Computed values

crystal	symmetry	system	method	remark	result
amorphous InGaZnO_x (In/Ga/Zn molar ratio 3/2/1)	-	O atom (bonded to 2 In and 1 Ga at 1.83 to 2.17 Å), defect-free, melt-quenched sample 1	HSE06 on r2SCAN geometries	such values missed their lab check; a learned potential made the glass	quadrupole coupling C_Q of ¹⁷O 5.25 MHz
amorphous In-Ga-O (In:Ga = 1:2)	-	-	DD-RSH-CAM (Thomas-Fermi range)	a learned potential made the glass; this method's gaps are too wide, to judge by measurements; larger cells give narrower gaps	computed gap with tail states 4.66 eV
clean amorphous InGaZnO4	-	Si atom (in C6H16NSi; bonded to 2 H and N, and to O of the surface) of reacted SiH3(NiPr2) (split into C6H16NSi (on Ga and O) and H (on Zn)), adsorbed at an areal density of 0.86/nm²	PBEsol ΔSCF on r2SCAN+rVV10 geometries	not checked against measurements; one small patch, and a learned potential made the glass; other products may be lower	core-level Si 2p3/2 binding-energy shift (relative to Si bonded to 3 H and N in gaseous SiH3(NiPr2)) 1.09 eV
Si nitride Si-N scission by H3PO4 (Si(OH)3-NHSiF3 cluster, aqueous phase)	-	extra explicit waters: 3, etchant: 1 M, mechanism: associative, path: alternative to the lowest found	PBE0-D3(BJ)/SMD//B3LYP-D4	this method missed its lab check; ωB97M-V's Si-N barriers are far below those from measured etch rates	Gibbs energy barrier at 25 °C (largest rise from the reactants or any minimum reached first) 59.3 kJ/mol
BAs	F-43m	(111) coherent twin boundary, rotation twin, electron density of 2×10²⁰ /cm³ in the conduction band	DFT (r2SCAN)	not checked against measurements	fault energy 20.2 mJ/m²
α-quartz SiO2	P3221	As on Si's site next to interstitial O, charge 0, spin 1/2, about C1 symmetry, nucleus: As with 5 O at 1.71 to 1.78 Å, part of the defect, 1.72 Å from the atom with the most spin	DD-PBE0 on HSE06 geometries	-	quadrupole coupling eQVzz/h of ⁷⁵As -51.8 MHz; net spin on the atom (in its Voronoi cell) -0.023 electrons
Cl on O's site in amorphous In-Zn oxide (In:Zn = 2:1)	-	-	hybrid DFT (HSE06)	a learned potential made the glass; not checked against measurements	standard deviation over sites of the reaction energy of filling the O vacancy (from ½Cl2, charge +2 when empty and +1 when filled, Fermi level at the conduction band minimum) 0.94 eV
gaseous InMe2(NH3)	-	name: amminedimethylindium	r2SCAN-D4//ωB97X-D3(BJ)	not checked against measurements	vertical ionization energy 6.06 eV; adiabatic ionization energy 5.11 eV; vertical electron affinity 0.31 eV; adiabatic electron affinity (the anion is in loosely held pieces) 0.84 eV; anion vertical detachment energy (the anion is in loosely held pieces) 1.57 eV
clean Mo(110) surface after uptake of 3.6 Br atoms/nm²	-	reaction Br(g) → Br(surface), cell area 0.84 nm²	RPBE//r2SCAN+rVV10	r2SCAN+rVV10 missed its lab check	mean reaction energy (from zero up to this coverage) -3.47 eV
rock-salt YSe	Fm-3m	r2SCAN-relaxed structure	PBEsol + Boltzmann transport with a constant mean free path	the same calculation in r2SCAN missed its lab check; the lattice has imaginary phonons at 295 K in one or more functionals	ordinary weak-field Hall coefficient at 295 K (negative if electron-like) -2.24 ×10⁻¹⁰ m³/C
Ir(cyclo[CCHCHCHCH])(CO)2/Ir(111)	-	-	rev-vdW-DF2	-	shortest bond from adsorbate Ir to surface Ir 2.56 Å; shortest bond from adsorbate C to surface Ir 1.97 Å; longest Ir-C bond length within the adsorbate 2.15 Å; longest C-C bond length within the adsorbate 1.51 Å; longest C-O bond length within the adsorbate 1.18 Å
β-ZrF4(100)	-	reaction Zr(CF3COO)3* + F* → Zr vacancy + ZrF(CF3COO)3(g) at a top Zr atom (originally bonded to 6 F), 1.54 nm² cell	r2SCAN+rVV10	not checked against measurements	desorption energy of the etch product 4.72 eV
aqueous conversion of [Cd(NH2OH)(H2O)5]²⁺ (octahedral, singlet, ligand bound by 1 amine N, protonated at O on N) to [Cd(NH2OH)(H2O)4]²⁺ (trigonal bipyramidal, singlet, ligand bound by 1 amine N, protonated at O on N)	-	balanced by liquid water; ligand, in any protonation state: hydroxylamine	ωB97M-V/SMD//B3LYP-D4 with no outer waters	not checked against measurements	standard Gibbs energy change at 25 °C 11.5 kJ/mol
Al4Ca (I4/mmm) (001) plane, Al-terminated, no roughness or adsorbates	-	cut with its top layer 1.53 Å above the next (Al) layer, termination variant 1, primitive surface cell	r2SCAN + Boltzmann transport	this method missed its lab check on pure metals	diffuseness 1 - p of electron scattering (share of drift momentum lost, 0 if specular) 0.207; added resistivity times thickness per surface of a thick film 4.27 μΩ cm nm; diffuseness 1 - p of electron scattering (share of drift momentum lost, 0 if specular) (before relaxation) 0.209; added resistivity times thickness per surface of a thick film (if it were fully diffuse) 20.69 μΩ cm nm
(Y_Hf, V_O) defect pair at the 180° domain wall parallel to (100) in the polar orthorhombic Pca2₁ phase of Hf0.5Zr0.5O2	-	tetragonal pattern: kept, polar layers: in register, cation order: alternating planes along c, defect charge: +1, positions in nonpolar parent cell: (0, 0, 0) and (0.25, -0.25, 0.25), O site coordination: 3, wall area per defect: 51 Å²	r2SCAN+rVV10	the defect changes its form as the wall passes	shortest bond of Y (at its best place at the wall) 2.20 Å; Bader charge of Y (at its best place at the wall) 2.24 e; shortest bond of Y (in its preferred domain) 2.10 Å; Bader charge of Y (in its preferred domain) 2.22 e
bare W(110)	-	reaction SiH3(NiPr2) → SiH3* + NiPr2* (SiH3(NiPr2) = (diisopropylamino)silane) at a full inhibitor layer of butanethiol (bound by BuSH → C4H9* + S* + ½ H2; 2.7 per nm²), 1.48 nm² cell, gas at 10 Pa	transition-state theory on r2SCAN+rVV10	not checked against measurements; an unconfirmed saddle; the inhibitors move aside, over an unknown barrier; with estimated vibrations	log10 of the prefactor of the reaction from the adsorbed state in s⁻¹ (250 °C) 13.1; log10 of the rate constant of the reaction from the adsorbed state in s⁻¹ (250 °C) -4.6
a-Al2O3 with OH coverage of 7.2 nm⁻²	-	C atom (bonded to 3 H and C; one of 3 alike) of intact adsorbed tBuOH, adsorbed at an areal density of 0.90/nm²	r2SCAN ΔSCF on r2SCAN+rVV10 geometries	one small patch, and a learned potential made the glass; the surface is metastable, as it has a lower form	core-level C 1s binding energy (from the vacuum level of the adsorbate-free surface, calibrated to one measured line) 290.74 eV
the reaction Rh(cod)Cp(g) + 13/2 N2H4(g) → Rh(s) + 13 HCN(g) + 15 H2(g)	-	cod: 1,5-cyclooctadiene	optB88-vdW//rev-vdW-DF2	this method missed its lab check, putting depositions too far uphill	electronic reaction energy 14.09 eV; reaction free energy with each gas at 1 bar (200 °C) -4.04 eV; reaction free energy with each gas at 1 bar (300 °C) -6.95 eV; reaction free energy with each gas at 1 bar (400 °C) -9.91 eV
amorphous In-Ga oxide (In:Ga = 2:1)	-	In atom (bonded to 6 O; 3.08 Å from the defect) at an O vacancy holding one H (charge +1; as H on metal; the missing O was bonded to 1 In and 2 Ga; nearest metals Ga at 2.1 Å, Ga at 2.5 Å, In at 3.1 Å, Ga at 3.2 Å and Ga at 3.6 Å)	HSE06 on r2SCAN geometries	such values missed their lab check, which had only other elements; a learned potential made the glass	quadrupole coupling C_Q of ¹¹⁵In 284 MHz
Ca-doped, O-deficient tetragonal HfO2 (P42/nmc) with Ca on 9.38% of cation sites and compensating vacancies on 4.69% of O sites	-	fully relaxed, single Hf29Ca3O61 SQS	r2SCAN+rVV10	not checked against measurements; the tetragonal cell is distorted, and is tetragonal only on average; nearer to cubic than to tetragonal	shortest edge of the pseudocubic cell 5.093 Å; middle edge of the pseudocubic cell 5.103 Å; longest edge of the pseudocubic cell 5.108 Å
ZrCl4 adsorbed on Ge(100)-(2×1) with one OH and one H per dimer, all OH on the same side of the row	-	coverage 0.78 per nm², reacted: split into ZrOHCl3 (with OH from the surface, on O) and Cl (on Ge), 1 Zr-Cl bond opened	RPBE-D3//r2SCAN+rVV10	not checked against measurements; other products may be lower	reactive adsorption energy from the gas (negative if exothermic) -1.50 eV
the gas-phase dissociative electron attachment e⁻ + NbCl5(OH2) → NbCl4(OH2) + Cl⁻	-	-	ωB97M-V//ωB97X-D3(BJ)	not checked against measurements	thermochemical threshold energy at 0 K -0.87 eV
clean Cu(111) surface	-	reaction [C5HF6O2]* + HfCl4 → Cl* + [C5HF6O2]HfCl3* at a full inhibitor layer of hexafluoroacetylacetone (enol) (bound by Hhfac → C5HO2F6* + ½ H2; 2.7 per nm²), supercell area of 1.48 nm²	r2SCAN+rVV10	not checked against measurements; a product has no bond to the surface, and might desorb	reaction energy (from the separated reactants to the adsorbed products) -1.41 eV
F on O's site in amorphous Ga-Zn oxide (Ga:Zn = 1:5)	-	at an O site originally bonded to Zn at 1.96 Å, Zn at 2.00 Å, Zn at 2.02 Å, Zn at 2.03 Å	DD-PBE0	a learned potential made the glass; not checked against measurements; one site in one model	reaction energy of filling the O vacancy (negative if favourable) (from ½F2, charge 0 when empty and +1 when filled, Fermi level at the conduction band minimum) -3.49 eV; reaction energy of filling the O vacancy (negative if favourable) (from ½F2, charge +2 when empty and +1 when filled, Fermi level at the conduction band minimum) -5.59 eV